Calculated properties

crystal; system; method; remark; harmonic vibrational wavenumber ν̃ [cm⁻¹]
OH-terminated α-cristobalite SiO2(101) with 4.9 single Si-OH groups per nm²; band of the O-H stretch of weakly hydrogen-bonded OH bonded to Si (one mode per cell) at the reacting site after the step O-H* + SiH2I2 → O-SiH2I* + HI, 1.6 nm² cell; rev-vdW-DF2; "such values missed their lab check in r2SCAN+rVV10; the product may have lower forms"; 3542